Crystal, Space group, System, Method, Remark, Result
gaseous Sb(OMe)2, -, name: dimethoxoantimony, G0W0@ωB97X-D3(BJ)//ωB97X-D3(BJ), not checked against measurements, "binding energy of occupied level 13, counted from the highest, with levels of like energy grouped 15.8 eV; binding energy of occupied level 14, counted from the highest, with levels of like energy grouped 17.7 eV; binding energy of occupied level 15, counted from the highest, with levels of like energy grouped 18.1 eV; binding energy of occupied level 16, counted from the highest, with levels of like energy grouped 22.1 eV; binding energy of occupied level 17, counted from the highest, with levels of like energy grouped 22.3 eV; binding energy of occupied level 18, counted from the highest, with levels of like energy grouped 30.3 eV"
MgZnO2 (Pmc21) with Ta on 6.25% of the Mg sites (1.3×10²¹ cm⁻³), -, "ordered alloy, periodic array of neutral dopants, at the undoped r2SCAN lattice, site symmetry 1, no spin-orbit coupling", TASK on r2SCAN geometries, "not checked against measurements; another form is close in energy, and other methods may prefer it", εF − εc for rigid undoped-host bands at matched electron concentration 1.021 eV; density of states at EF with the host bands unperturbed and EF shifted to give the same electron concentration 2.3e+21 per eV per cm³
Si–O bond scission by water in the low-k SiOCH cluster model Si(CH₃)₂F–OSiH₃ under aqueous conditions, -, "neat H₂O, 3 added explicit H₂O, associative route other than the lowest-lying one located", PBE0-D3(BJ)/SMD//B3LYP-D4, this method missed its lab check, "effective activation Gibbs energy at 25 °C (maximum rise above the lowest preceding minimum, reactants included) 103.0 kJ/mol"
aminated monoclinic HfO₂(001) with 3.8 bridging NH₂ and 3.8 bridging OH per nm², -, "band of the symmetric N-H stretch of NH2 bonded to two Hf (one mode per cell) at the reacting site before the step N-H* + SiMe3(NMe2) → N-SiMe3* + HNMe2, 1.1 nm² supercell", DFT-PBEsol, "not checked against measurements; rough, from few k-points", "IIR per cell (in-plane, x + y) 0.3 km/mol"
cation-codoped polar orthorhombic ZrO₂ containing La (9.38% of cation sites) and V (9.38% of cation sites), -, "σ = 0, single SQS configuration, Zr₂₆La₃V₃O₆₄", r2SCAN+rVV10, not checked against measurements; the polar phase is strongly distorted, average high-frequency dielectric constant ε∞ 5.18
Ni atom dissolved interstitially in amorphous SrTiO₃, -, "charge state 0, averaged over the lowest-energy site in each cell", DFT-r2SCAN, a learned potential made the glass, "Bader effective charge of Ni, positive for electron loss 0.20 e; net spin moment 0.0 Bohr magnetons"
gaseous Zr(CH2SiMe3)Cl3, -, name: trichloro(trimethylsilylmethyl)zirconium, G0W0@ωB97X-D3(BJ)//ωB97X-D3(BJ), not checked against measurements, "binding energy of occupied level 7, counted from the highest, with levels of like energy grouped 13.0 eV; binding energy of occupied level 8, counted from the highest, with levels of like energy grouped 13.3 eV; binding energy of occupied level 9, counted from the highest, with levels of like energy grouped 13.8 eV; binding energy of occupied level 10, counted from the highest, with levels of like energy grouped 14.1 eV; binding energy of occupied level 11, counted from the highest, with levels of like energy grouped 14.5 eV; binding energy of occupied level 12, counted from the highest, with levels of like energy grouped 14.8 eV"
cation-codoped polar orthorhombic ZrO₂ containing Sc (12.5% of cation sites) and Mo (6.25% of cation sites), -, "at zero stress, single quasirandom Zr₂₆Sc₄Mo₂O₆₄ supercell without domain walls, tensor axes: 1 long axis, 3 along P (P = 0 in fluorite)", DFT-HSE06, not checked against measurements, "clamped-film piezoelectric coefficient d33,f along c -5.81 pm/V"
hydroxyl-terminated α-Al₂O₃(0001) at a bridging OH coverage of 15.3 nm⁻², -, "C atom (in a molecule with no bond to the surface; bonded to H, 2 C and Pt; one of 4 alike) of intact adsorbed Pt(MeCp)Me3, at a coverage of 0.73/nm²", PBEsol ΔSCF on r2SCAN+rVV10 geometries, not checked against measurements, "core-level C 1s binding-energy shift (relative to C bonded to H, 2 C and Pt in gaseous Pt(MeCp)Me3, a mean over 4 such atoms) -0.85 eV"
the reaction CH3CH(CH3)OH* → CH3CH(CH3)O* + H* on Ru(0001) precovered with 9.8 CO per nm², -, 1.02 nm² cell, harmonic transition-state theory on rev-vdW-DF2, "this method missed its lab check on clean surfaces' barriers; the barrier may be too high, as the path starts above the reactants' lowest state; may be too fast, as any rise to the separated fragments isn't counted", base-10 logarithm of the forward reaction rate constant in s⁻¹ at 200 °C 3.8; base-10 logarithm of the forward reaction rate constant in s⁻¹ at 300 °C 5.3; base-10 logarithm of the forward reaction rate constant in s⁻¹ at 400 °C 6.4
ruthenium aluminide, Pm-3m, "boron atoms inserted at random interstitial positions, concentration of 6.1 per 100 host sites", LDA on PBEsol geometries, -, DOS at EF 0.61 states/(eV atom)
wurtzite zinc oxide, P6₃mc, "gallium substitutional on zinc paired with a nitrogen substitutional on oxygen, charge +1, spin 1/2, about Cs symmetry, nucleus: Zn with 3 O at 1.96 to 1.99 Å and 1 N at 2.00 Å, 2.0 Å from the atom with the most spin, mean of 2 alike", DD-PBE0 on HSE06 geometries, -, CQ(⁶⁷Zn) 7.96 MHz; spin density integrated over the atom's Voronoi cell 0.019 electrons